Task: estimate the DFT-r2SCAN result for an ordinary near-interfacial Ge-Ge bond in atomistic model 2 of GeO₂ on a Ge(001) substrate (0.0 Å into the Ge from interface 1, at a site bonded to 3 Ge + 1 O) (remark: one site in one model; shallow levels aren't counted).
Answer: charge state stable for all Fermi levels in the Ge band gap 0.00 e